Simulation summary

Calculations on the point defect I(i) in cubic Os-Al compound OsAl (Pm-3m) (I_Al plus the kicked-out Al atom, p_HI = p_H2 = 1 bar, competing compounds not considered) with PBEsol on rescaled r²SCAN geometries (remark: not checked against measurements; the lowest interstitial has a host atom off its site, which may take a high barrier to reach; the small cell strains the interstitial, raising its energy) yield a base-10 logarithm of the solid solubility of iodine at 100 °C in atoms per matrix atom of -137.2, a base-10 logarithm of the solid solubility of iodine at 400 °C in atoms per matrix atom of -78.2 and a base-10 logarithm of the solid solubility of iodine at 800 °C in atoms per matrix atom of -50.8.
Calculations on interstitial I in Ni3Si (Pm-3m) (I takes a site of Si and pushes that atom out, under 1 bar of I2, if no compound forms) with RPBE on rescaled r²SCAN geometries (remark: not checked against measurements; the lowest interstitial has a host atom off its site, which may take a high barrier to reach; the whole cell distorts with the interstitial, so it may depend much on the cell's size; the small cell strains the interstitial, raising its energy) yield a base-10 logarithm of the solid solubility of iodine at 100 °C in atoms per matrix atom of -101.3, a base-10 logarithm of the solid solubility of iodine at 400 °C in atoms per matrix atom of -57.8 and a base-10 logarithm of the solid solubility of iodine at 800 °C in atoms per matrix atom of -37.5.